r2SCAN+rVV10 run on Ta₂NbIr (space group Fm3̄m) finished: electronic DOS in a window of about ±0.4 eV centered on the Fermi energy = 0.437 states/eV per atom
DFT-PBE run on ordered Ga₀.₅Al₀.₅InO₃ (space group Pm) (remark: doubtful: it includes the strain energy of another functional's geometry) finished: excess enthalpy over a mechanical mixture of Pm GaAl₃O₆ and Pm GaIn₃O₆ = 93.43 meV/atom
HSE06@PBE run on wurtzite cadmium(II) telluride(112̄0) surface, 4.7 Å thick film finished: CBM depth below vacuum = 3.17 eV [experimental value: CdTe (zinc blende, F-43m): electron affinity = 4.28 eV (300 K)]
DFT (LDA) run on CrOCl (chromium(III) oxide chloride), neutral chlorine vacancy in a sheet, 24 atoms per supercell (remark: doubtful) finished: CBM depth below vacuum = 4.92 eV
SCAN run on Ga₂AlAsSb₂(112̄0) surface (space group P3m1), 8.5 Å thick film finished: ionization potential = 4.94 eV
DFT (LDA) run on ZrTiC2 (space group R-3m), (11-20) surface, 4.8 Å film finished: workfunction = 3.55 eV
MS2 run on GeSi2 (space group P-3m1), neutral F interstitial, 24-atom cell, Si-rich (remark: doubtful: it includes the strain energy of another functional's geometry) finished: ΔEf = -1.11 eV
rev-vdW-DF2 run on SnBiSbTe₄ (space group R3m), sheet, 2 layers thick (remark: doubtful) finished: CBM depth below vacuum = 4.53 eV
PET-OMat-S (machine-learned potential) run on V3S4 (space group P63/m), (0001) surface, 6.4 Å film finished: γ_surf = 0.81 J/m2
DFT (r2SCAN) run on AgSe₃ (space group Im3̄m) (remark: doubtful) finished: electronic DOS in a window of about ±0.4 eV centered on the Fermi energy = 0.459 states/eV per atom
PBE+D2 run on ordered In₀.₅Ga₀.₅S₀.₂₅Se₀.₇₅ (space group P3m1) finished: calculated maximum gap around the Fermi energy = 0.591 eV, calculated E_LUMO − E_HOMO = 0.591 eV
revPBE+D3(BJ) run on Li2Ag2Cl3Br (space group R3m), (11-20) surface, 7.6 Å film finished: CBM depth below vacuum = 3.02 eV
MACE-MPA-0 (machine-learned potential) run on Sr2HfRuO6 (space group I4/m) finished: volume = 13.3 Å3/atom
DFT (r2SCAN) run on ordered PbSe₀.₈Te₀.₂ (space group C2/m), neutral selenium vacancy (site 1 of 2), vs. pure elements, 30 atoms/cell (remark: doubtful: it includes the strain energy of another functional's geometry) finished: ΔEf = 2.46 eV
DFT-PBEsol run on Cd₃MgZn₂Te₆ (space group P31m) finished: bulk elastic modulus = 42 GPa
PBE0@PBE run on ordered Sn₀.₅Si₀.₅O₂(010) surface (space group Cmmm), 12.9 Å thick film finished: calculated VBM–CBM gap = 4.16 eV